First-principles data

Within GGA-PBEsol, tetragonal ordered Mg0.4Hg0.2Zn0.4Se (I-4m2, #119) (under an applied pressure of 2 GPa) is found to have a softest optical mode frequency at q = 0 (negative if unstable) of 24.69 cm-1. Cs3F2Cl (P-3m1) was studied in HSE06, where its volume per atom equals 32.4 Å3/atom. tetragonal Si5C3Ge2 (I-4m2, #119) was studied in LDA (remark: doubtful: it includes the strain energy of another functional's geometry), where its ΔE_f equals 0.18 eV per atom. Within GGA-PBEsol, tetragonal NbCu2 (I4/mmm, #139) (keeping the NbPt2 lattice) is found to have a softest optical mode frequency at q = 0 (negative if unstable) of 131.4 cm-1.